Task: estimate the hybrid DFT (HSE06) result for rhombohedral BaIrNiCu (R3m) (remark: without LO-TO splitting).
Answer: highest optical phonon frequency at Γ 237 1/cm